First-principles data

transition-state theory on rev-vdW-DF2//r2SCAN+rVV10 run on hydroxylated monoclinic HfO2(-111), with 2.3 terminal OH and 2.3 bridging OH per nm², bis(ethylcyclopentadienyl)ruthenium adsorbed on a full inhibitor layer of aniline (bound by aniline + OH* → C6H6N* + H2O; 4.6 per nm²), less one molecule per cell,, 1.31 nm² cell, gas at 10 Pa (remark: not checked against measurements; with estimated vibrations) finished: log10 of the equilibrium fractional coverage of the molecular (non-dissociated) precursor state at 250 °C, ignoring its reactions = -8.4
transition-state theory on optB88-vdW//r2SCAN+rVV10 run on bare TiN(100), MoCl5 adsorbed on a full inhibitor layer of diethyl sulfide (bound by Et2S → C2H5S* + C2H5*; 2.2 per nm²), less one molecule per cell,, 1.78 nm² cell, gas at 10 Pa (remark: not checked against measurements; its electronic state is in doubt; with estimated vibrations) finished: log10 of the equilibrium fractional coverage of the molecular (non-dissociated) precursor state at 400 °C, ignoring its reactions = 0.0
transition-state theory on ωB97M-V//r2SCAN+rVV10 run on amorphous SiO2 film surface with an areal OH density of 4.1/nm², GaCl3 adsorbed on a full inhibitor layer of (dimethylamino)trimethylsilane (bound by SiMe3(NMe2) + H* → SiC3H9* + C2H7N; 2.8 per nm²), 1.45 nm² cell, gas at 10 Pa (remark: not checked against measurements; one patch of a glass that a learned potential made; the slab has a lower form; with estimated vibrations) finished: log10 of the equilibrium fractional coverage of the molecular (non-dissociated) precursor state at 250 °C, ignoring its reactions = -7.1
transition-state theory on rev-vdW-DF2//r2SCAN+rVV10 run on W(110) (clean surface), WF6 adsorbed, 1.13 nm² cell, gas at 10 Pa (remark: this method missed its lab check on desorption; a lower, reacted state exists) finished: log10 of the equilibrium fractional coverage of the molecular (non-dissociated) precursor state at 250 °C, ignoring its reactions = 0.0
transition-state theory on r2SCAN+rVV10 run on Cu(110) (clean surface), bis(ethylcyclopentadienyl)ruthenium adsorbed on a full inhibitor layer of (dimethylamino)trimethylsilane (bound by SiMe3(NMe2) → SiC5H14N* + ½ H2; 1.9 per nm²), less one molecule per cell,, 1.08 nm² cell, gas at 10 Pa (remark: not checked against measurements; with estimated vibrations) finished: log10 of the equilibrium fractional coverage of the molecular (non-dissociated) precursor state at 250 °C, ignoring its reactions = 0.0